{"compound": "Mo(321) with adsorbed SiHF3", "method": "rev-vdW-DF2", "remark": "some starts fell apart, so it may be short-lived", "longest F-Si bond length within the adsorbate [Å]": 1.61, "Si-H bond length within the adsorbate [Å]": 1.46}